Calculated properties

According to r²SCAN, Ni at the (21-31) twin boundary in hcp Ru (substituting on the most compressed Ru site, one solute atom per 0.93 nm²) (remark: this method missed its lab check) has an energy change on moving the solute from a substitutional site in bulk Ru to the segregation site of -0.34 eV.